Computed values

1. GaAl7N8 (Cm, no. 8), substitutional C impurity at the N site, ordered alloy, 2a site coordinated by 3 Al and 1 Ga at an average distance of 1.91 Å: DFT (r2SCAN) C–N nearest-neighbour bond length for charge +3 1.21 Å, distance of the C atom from the lattice site, charge +3 2.22 Å